Calculated properties

DD-RSH-CAM gives an interstitial Mn atom (Mnᵢ) in diamond (C) a shortest Mn–C bond length, q = +1 of 1.74 Å, a shortest Mn–C bond length, q = 0 of 1.73 Å and a shortest Mn–C bond length, q = -1 of 1.73 Å. HSE06 predicts that interstitial Mn in 3C-SiC [F-43m] has a shortest Mn–C bond length, q = +2 of 1.95 Å and a shortest Mn–Si bond length, q = +1 of 2.07 Å.